Simulation summary

Compound, Symmetry, Case, Method, Result
MgHgZn₂S₄, R3m, "(112̄0) surface, 9.8 Å film", r2SCAN, electron affinity χ 3.8 eV
Sc₃SeS₂, Immm, "(001) surface, 11.1 Å film", optB86b-vdW, work function φ 3.2 eV